DFT results

trigonal SiO<sub>2</sub> [P3<sub>1</sub>21], α-quartz structure, in shear on (01-11) along [2-1-10], other stresses relaxed; r2SCAN meta-GGA (remark: the indices depend on the axes' setting, which may be turned 180° about c from the usual one); lowest Γ-point optical mode frequency at a shear strain of 28% (imaginary frequencies given as negative): 3.84 THz
monoclinic HfO<sub>2</sub> [P2<sub>1</sub>/c], interstitial gold atom, in its lowest form at each charge; r2SCAN meta-GGA (remark: a doubtful state; not checked against measurements); relaxation volume of the defect with charge -1, electron chemical potential at the VBM: 13.8 Å3; relaxation volume of the defect with charge -1, electron chemical potential at the CBM: 13.0 Å3; slope of defect formation energy vs. (001) biaxial tensile strain, charge state -1, Fermi level at VBM: -185 meV/%; strain derivative of the defect formation energy under uniaxial tension along [100], charge state -1, Fermi level at the VBM: -86 meV/%
polar orthorhombic (space group No. 29) HfO<sub>2</sub> co-substituted with Y (3.12% of cation sites) and Gd (3.12% of cation sites) plus compensating O-site vacancies (1.56% of O sites), stress-free, one quasi-random Hf30YGdO63 cell; HSE06 hybrid DFT (remark: not checked against measurements; 4f levels left out); calculated band-gap energy (counting any defect levels): 4.98 eV
RuO adsorbed on Ru(10-15); rev-vdW-DF2 (remark: this method missed its lab check); ΔE<sub>f</sub> (vs. Ru(s), H<sub>2</sub>O(g), H<sub>2</sub>(g)): -0.33 eV
body-centred cubic Mo(001) / O / body-centred cubic Mo(001) stack with O at 15.1 × 10¹⁴ cm⁻², listed from the bottom up, close-packed rows parallel; r2SCAN meta-GGA (remark: an idealized interface; a lower structure may exist); Bader net charge per nm² of interface, O: -18.0 e/nm²
gaseous SnF4(C2H4)⁺, doublet, in loosely held pieces, cation of: (ethylene)tetrafluorotin; ωB97X-D3(BJ); Hirshfeld charge on Sn: 1.04 e; lowest F Hirshfeld atomic charge: -0.21 e; highest net charge on an individual fluorine atom from Hirshfeld population analysis: -0.20 e; Sn Hirshfeld spin population: 0.01; least positive Hirshfeld spin population of any fluorine atom: 0.00; highest Hirshfeld-partitioned spin population at a single F center: 0.04
CsCl-type CuY; PBEsol + Boltzmann transport with electron-phonon scattering (remark: the same calculation in r2SCAN missed its lab check); phonon-limited electrical resistivity at 295 K: 17.1 μΩ·cm; electron mean free path at 295 K, ρλ/ρ<sub>ph</sub>: 6.50 nm
SiCl<sub>3</sub>N(C(CH<sub>3</sub>)(NCH(CH<sub>3</sub>)<sub>2</sub>))(CH(CH<sub>3</sub>)<sub>2</sub>) on the silicon-terminated face of (111)-oriented CoSi<sub>2</sub>; rev-vdW-DF2 (remark: a lower, chelated state may have been missed); longest C–C bond in the adsorbed species: 1.53 Å; maximum C-N bond length within the adsorbate: 1.51 Å; adsorbate N–Si bond length: 1.72 Å; maximum Si-Cl bond length within the adsorbate: 2.06 Å
In<sub>2</sub>O<sub>3</sub> in the amorphous state, O atom (bonded to 4 In at 2.14 to 2.28 Å), defect-free, quenched sample 1; r2SCAN meta-GGA (remark: such values missed their lab check; a learned potential made the glass); NQCC C_Q for ¹⁷O: -1.59 MHz; EFG asymmetry parameter η: 0.49
amorphous indium zinc oxide with an atomic In:Zn ratio of 1:1, O atom (bonded to 2 In and 2 Zn; 3.34 Å from the defect) at an O vacancy (charge 0; the missing O was bonded to 2 In and 2 Zn; nearest metals Zn at 1.6 Å, In at 2.0 Å, Zn at 2.1 Å, In at 2.3 Å and Zn at 3.4 Å); r2SCAN meta-GGA (remark: such values missed their lab check; a learned potential made the glass; it may ionize in a larger cell); NQCC C_Q for ¹⁷O: 1.93 MHz; EFG asymmetry parameter η: 0.35
a-Si<sub>3</sub>N<sub>4</sub> surface bearing 4.3 NH<sub>2</sub> groups and 4.3 NH groups per nm², reaction [C6H5S]* + HfCp(NMe2)3 → NMe2* + [C6H5S]Hf(C5H5)(NMe2)2 (HfCp(NMe2)3 = (cyclopentadienyl)tris(dimethylamido)hafnium) at a full inhibitor layer of benzenethiol (bound by PhSH + NH2* → C6H5S* + NH3; 3.4 per nm²), less one molecule per cell,, 1.16 nm² cell; HSE06-D3(BJ)//r2SCAN+rVV10 (remark: not checked against measurements; from a constrained structure, not a true saddle; its edge-sharing tetrahedra may be unusually reactive; one patch of a glass that a learned potential made; the slab has a lower form); E<sub>TS</sub> relative to the separated reactants: 3.18 eV; E<sub>TS</sub> − E<sub>IS</sub>, with the adsorbed state as initial state (IS): 4.09 eV
cubic ScAl<sub>3</sub> [Pm-3m], substitutional molybdenum impurity at the scandium site; LAK + defect scattering theory (remark: not checked against measurements); residual resistivity per atomic percent in the dilute limit: 14.5 μΩ cm per at.%
Ga-doped wurtzite Al<sub>0.67</sub>Sc<sub>0.33</sub>N with Ga on 33.3% of cation sites, stress-free, one quasi-random Sc16Al16Ga16N48 cell, uniform polarization reversal through the layered hexagonal structure; DFT (PBEsol) (remark: the same calculation in r2SCAN+rVV10 missed its lab check; real films switch at far lower fields); intrinsic coercive field for forward switching, from the steepest slope of the energy path: 14.1 MV/cm; backward intrinsic coercive field (maximum-slope estimate from the switching path): 14.4 MV/cm
wurtzite GaN doped with O (12.5% of anion sites), charge-compensated by cation vacancies (4.17% of cation sites), stress-free, Ga46N42O6 cell, single domain; r2SCAN+rVV10 (remark: not checked against measurements); piezoelectric coefficient e<sub>33</sub>: 0.81 C/m²; piezoelectric coefficient e<sub>31</sub>: -0.44 C/m²; piezoelectric coefficient e<sub>15</sub>: -0.32 C/m²; clamped-film piezoelectric coefficient e<sub>31</sub>,f: -0.64 C/m²
Mo(110)/BCC Ta(110) coincidence interface doped with O, one solute atom per 0.63 nm², matched at 9:8 surface cells, rotated by 19.5°, Ta strained by 1.1% and 1.1%; RPBE (remark: the same calculation in r2SCAN missed its lab check; an idealized interface, with no sites tried inside the Ta; an atom of the conductor has entered the other material); effect of solute on work of separation, per solute atom, Rice-Wang (positive = cohesion-enhancing, negative = embrittling), Mo-side fracture surface carrying the solute: -1.75 eV
the gas-phase dissociation RuBr4⁺ → RuBr3 + Br⁺; ωB97M-V//ωB97X-D3(BJ) (remark: not checked against measurements); energy of dissociation at 0 K: 4.32 eV
W (110), bare, HfCl4 adsorbed on a full inhibitor layer of (dimethylamino)trimethylsilane (bound by SiMe3(NMe2) → SiC5H14N* + ½ H2; 2.0 per nm²), 1.48 nm² cell; r2SCAN+rVV10 (remark: it binds more strongly between the inhibitors); closest Hf···H contact, Hf of the molecule to H of an inhibitor: 3.19 Å; z-position of the precursor Hf relative to the top heavy atom of the undisturbed layer: 1.9 Å; net charge of the adsorbed molecule by Bader charge analysis: -0.05 e
gaseous RuS2, name: ruthenium disulfide; PBE0-D3(BJ)//ωB97X-D3(BJ) (remark: the singlet is spin-contaminated, so the true gap is probably about twice this; a ground state's spin is unsure); E(singlet) − E(triplet): 0.15 eV
amorphous InGaZnO4, Zn atom (bonded to 5 O; 3.91 Å from the defect) at interstitial H (charge -1; as H on metal; nearest metals Zn at 1.6 Å, In at 1.9 Å, Zn at 2.6 Å, Ga at 3.0 Å and In at 3.3 Å); r2SCAN meta-GGA (remark: not checked against measurements; a learned potential made the glass; usually not the lowest form at this charge; without the cell's charged background, about 0.2 eV higher per unit of positive charge; with the core hole its sign may differ); initial-state Zn 1s core-level binding energy shift relative to the Zn average in the defect-free film: -0.12 eV; initial-state chemical shift of the Zn 1s XPS binding energy from the same atom's defect-free value: -0.39 eV
non-crystalline In–Ga–Zn oxide with [In]:[Ga]:[Zn] = 1:3:6, Zn atom (bonded to 4 O; 2.29 Å from the defect) at an O vacancy holding one H (charge -1; as H on metal; the missing O was bonded to 1 Ga and 3 Zn; nearest metals Zn at 1.4 Å, Zn at 1.4 Å, Zn at 1.6 Å, Zn at 3.4 Å and Zn at 3.4 Å); r2SCAN meta-GGA (remark: not checked against measurements; a learned potential made the glass; metals trap two of the electrons, and in HSE06 such forms are almost never as stable as charge +1; without the cell's charged background, about 0.2 eV higher per unit of positive charge; with the core hole its sign may differ); initial-state Zn 1s core-level binding energy shift relative to the Zn average in the defect-free film: -0.32 eV; initial-state chemical shift of the Zn 1s XPS binding energy from the same atom's defect-free value: -0.46 eV
Ru_Ir at the Σ3 (111)[1-10] STGB in CsCl-type IrAl, one solute atom per 0.62 nm²; r2SCAN meta-GGA (remark: not checked against measurements; the fracture surfaces are metastable); ΔW<sub>sep</sub> per solute atom (Rice-Wang), solute at the most stable site of either fracture surface, negative for embrittlement: 0.13 eV; ΔW<sub>sep</sub> per unit area with the solute on its preferred fracture surface, at the most stable site: 0.03 J m⁻²; free surface segregation energy E<sub>seg</sub> (bulk IrAl substitutional reference, solute in its lowest-energy site on either fracture surface, exothermic negative): 0.76 eV
bare wurtzite ZnO(10-10), reaction ZnCl2(N2H4)2* + 2 H* (on O) → Zn vacancy holding 2 H + ZnCl2(N2H4)2(g) at a top Zn atom (originally bonded to 3 O), 1.34 nm² cell; HSE06-D3(BJ)//r2SCAN+rVV10 (remark: not checked against measurements; a state may be metastable; the last uptake includes an O atom's return to its site); energy required for desorption of the etch product: 3.58 eV
zircon (ZrSiO<sub>4</sub>), substitutional yttrium impurity at the zirconium site, in its lowest form at each charge; DD-r2SCAN (remark: not checked against measurements); relaxation volume of the defect with charge +1, electron chemical potential at the VBM: 10.7 Å3; relaxation volume of the defect with charge +1, electron chemical potential at the CBM: 15.0 Å3
hexagonal GaN [P6<sub>3</sub>mc], wurtzite structure, under a constant hydrostatic pressure of 4 GPa, in tension along [0001], other stresses relaxed, stress and strain counted from the hydrostatic state; r2SCAN meta-GGA; bond distance r_Ga–N (bond with the largest elongation, ε<sub>tensile</sub> = 12.5%): 2.149 Å; bond distance r_Ga–N (bond with the largest elongation, ε<sub>tensile</sub> = 15%): 2.237 Å; bond distance r_Ga–N (bond with the largest elongation, ε<sub>tensile</sub> = 16.2%): 2.293 Å; bond distance r_Ga–N (bond with the largest elongation, ε<sub>tensile</sub> = 17.5%): 2.351 Å
(3-aminopropyl)triethoxysilane adsorbed on hydroxylated monoclinic ZrO2(-111), with 4.5 bridging OH per nm², coverage 0.75 per nm², intact; r2SCAN+rVV10 (remark: a bond of the surface opens); Q<sub>Bader</sub>(adsorbate), net: 0.07 e; vacuum energy level shift on adsorption: -0.89 eV
amorphous In-Zn oxide (In:Zn = 2:1), O atom (bonded to 3 In; 2.81 Å from the defect) at interstitial H (charge -1; as H on metal; nearest metals In at 1.8 Å, In at 1.9 Å, Zn at 2.9 Å, In at 3.0 Å and Zn at 3.4 Å); r2SCAN meta-GGA (remark: not checked against measurements; a learned potential made the glass; usually not the lowest form at this charge; without the cell's charged background, about 0.2 eV higher per unit of positive charge; with the core hole its sign may differ); initial-state O 1s core-level binding energy shift relative to the O average in the defect-free film: -0.20 eV; initial-state chemical shift of the O 1s XPS binding energy from the same atom's defect-free value: -0.06 eV
ZrO<sub>2</sub>:Gd (6.25 cat%) in the monoclinic P21/c phase with compensating V_O on 1.56% of sites, clamped to the polar phase's (111) plane at +2% biaxial strain, in its own lowest orientation, one quasi-random Zr30Gd2O63 cell; r2SCAN+rVV10 (remark: not checked against measurements); average low-frequency dielectric constant at constant strain: 21.0; static ε^S<sub>33</sub> in the film frame, long axis at ~55° and twofold axis at ~55° to the film normal, normal within the obtuse monoclinic angle: 21.5; mean high-frequency relative permittivity: 4.95; smallest principal component of the clamped static dielectric tensor: 18.3; intermediate principal value of the clamped static dielectric tensor: 22.1; highest principal static relative permittivity at constant strain: 22.6
H-segregated Rh(111)/TiN(001) coincidence interface, most stable site, one solute atom per 1.00 nm², matched at 16:11 surface cells, rotated by 4.3°, TiN strained by 2.4% and -0.8%; r2SCAN meta-GGA (remark: an idealized interface, with no sites tried inside the TiN); nearest Rh neighbour distance from the H solute: 1.89 Å; Bader charge of the H solute: -0.12 e; V<sub>Vor</sub>(H solute): 8.0 Å3
amorphous In-Ga oxide (In:Ga = 3:1), O atom (bonded to 2 In and 1 Ga; 3.41 Å from the defect) at interstitial H (charge -1; as H on metal; nearest metals Ga at 1.5 Å, Ga at 3.0 Å, In at 3.0 Å, Ga at 3.1 Å and Ga at 3.2 Å); HSE06 on r2SCAN geometries (remark: such values missed their lab check; a learned potential made the glass; usually not the lowest form at this charge; the sign means little, as η is near 1); NQCC C_Q for ¹⁷O: -1.29 MHz
SiHBr<sub>2</sub>_ads → SiHBr_ads + Br_ads on silicon-terminated NbSi<sub>2</sub>(10-12); rev-vdW-DF2 (remark: this method missed its lab check; no saddle, as the path falls straight to the products; the top lies below the separated reactants or products); barrier along the proposed path, relative to the adsorbed reactant: -0.04 eV
HfSiO4 [I41/amd], vacancy of Si, charge -1, spin 1/2, about C1 symmetry, nucleus: O with 1 O at 1.31 Å, part of the defect and with the most spin; HSE06 hybrid DFT; smallest-magnitude principal value of the ¹⁷O hyperfine tensor: 55.7 MHz; ¹⁷O principal hyperfine coupling constant (middle by magnitude): 57.5 MHz; ¹⁷O A-tensor eigenvalue of largest magnitude: -294 MHz; core-polarisation term of the isotropic ¹⁷O HFCC: 97.4 MHz
clean Ge(001)-(2×1), reaction SbH3(g) → SbH2* + H* (dissociative adsorption) at neighbouring atoms of two dimers in one row (bare Ge and bare Ge), 2.56 nm² cell; RPBE//r2SCAN+rVV10 (remark: r2SCAN+rVV10 missed its lab check on barriers; a barrierless path may exist); surface reaction barrier from the adsorbed reactant, E<sub>act</sub>: 0.38 eV; E<sub>TS</sub> relative to separated reactants: 0.20 eV; E<sub>a</sub>,rev: 1.14 eV